r2SCAN+rVV10 run on NbCuTl2S4 (space group Fddd) finished: Tl 6s orbital occupancy per atom = 1.9, centroid of the occupied Tl 6s PDOS (E_VBM = 0) = -4.30 eV, Tl 6p orbital occupancy per atom = 0.8, Cu 3d orbital occupancy per atom = 9.6, centroid of the occupied Cu 3d PDOS (E_VBM = 0) = -1.98 eV, Nb 4d orbital occupancy per atom = 4.0
r2SCAN run on ZnRhSr2 (space group Amm2) finished: Rh 4d orbital occupancy per atom = 9.0, normalized first moment of the occupied Rh 4d projected density of states about EF = -1.68 eV, Zn 3d orbital occupancy per atom = 10, normalized first moment of the occupied Zn 3d projected density of states about EF = -7.26 eV